First-principles data

DFT-r2SCAN predicts that the Mössbauer signal from 197Au nuclei in AuSr2Zn2 in Amm2, #38 has a ΔE_Q(Au) of 2.96 mm/s, an EFG V_zz (Au) of 26.5 ×10²¹ V/m² and an EFG asymmetry parameter η at the Au site of 0.57.
r2SCAN+rVV10 gives the Mössbauer signal from 193Ir nuclei in Ba2IrRh in R3m, #160 a ΔE_Q(Ir) of 3.00 mm/s, an EFG V_zz (Ir) of 19.5 ×10²¹ V/m² and an EFG asymmetry parameter η at the Ir site of 0.00.
DFT-r2SCAN gives the Mössbauer signal from 197Au nuclei in AuMg4Rh3 in R-3m, #166 a ΔE_Q(Au) of 0.34 mm/s, an EFG V_zz (Au) of 3.23 ×10²¹ V/m² and an EFG asymmetry parameter η at the Au site of 0.00.
DFT-r2SCAN predicts that the 197Au Mössbauer spectrum of AuSc7S5 in Cmcm has a ΔE_Q(Au) of -2.19 mm/s, an EFG V_zz (Au) of -18.6 ×10²¹ V/m² and an EFG asymmetry parameter η at the Au site of 0.84.
DFT-r2SCAN predicts that the 197Au Mössbauer spectrum of Ba3Au4In4 in I-43m has a ΔE_Q(Au) of -0.95 mm/s, an EFG V_zz (Au) of -8.98 ×10²¹ V/m² and an EFG asymmetry parameter η at the Au site of 0.00.
DFT-r2SCAN predicts that the Mössbauer signal from 197Au nuclei in AuPdZr4 in Cmmm, #65 has a ΔE_Q(Au) of -2.09 mm/s, an EFG V_zz (Au) of -19.7 ×10²¹ V/m² and an EFG asymmetry parameter η at the Au site of 0.08.
DFT-r2SCAN predicts that the Mössbauer signal from 197Au nuclei in AuPd2Sn2 in P3m1, #156 has a ΔE_Q(Au) of -1.72 mm/s, an EFG V_zz (Au) of -16.2 ×10²¹ V/m² and an EFG asymmetry parameter η at the Au site of 0.00.
DFT-r2SCAN gives the Mössbauer signal from 193Ir nuclei in Ir2La4Pt in I-42d, #122 a ΔE_Q(Ir) of -4.80 mm/s, an EFG V_zz (Ir) of -30.8 ×10²¹ V/m² and an EFG asymmetry parameter η at the Ir site of 0.25.
DFT-r2SCAN gives the 193Ir Mössbauer spectrum of BiScIrO6 in P-31c a ΔE_Q(Ir) of 0.48 mm/s, an EFG V_zz (Ir) of 3.05 ×10²¹ V/m² and an EFG asymmetry parameter η at the Ir site of 0.33.
DFT-r2SCAN gives the Mössbauer signal from 193Ir nuclei in IrLaRuSi2 in I-4m2, #119 a ΔE_Q(Ir) of 1.35 mm/s, an EFG V_zz (Ir) of 8.76 ×10²¹ V/m² and an EFG asymmetry parameter η at the Ir site of 0.00.
DFT-r2SCAN gives the Mössbauer signal from 197Au nuclei in AgAuPdSc in I-4m2, #119 a ΔE_Q(Au) of 0.30 mm/s, an EFG V_zz (Au) of 2.86 ×10²¹ V/m² and an EFG asymmetry parameter η at the Au site of 0.00.
DFT-r2SCAN gives the 193Ir Mössbauer spectrum of Fe2Ni3Ir in P21/m a ΔE_Q(Ir) of 0.35 mm/s, an EFG V_zz (Ir) of 2.24 ×10²¹ V/m² and an EFG asymmetry parameter η at the Ir site of 0.36.